Calculated properties

WC+SOC gives Zr4NiIn (P4/mcc, No. 124) (external pressure of 6 GPa) a D(E) averaged from about 0.4 eV below to about 0.4 eV above E_F of 1.326 states/eV per atom.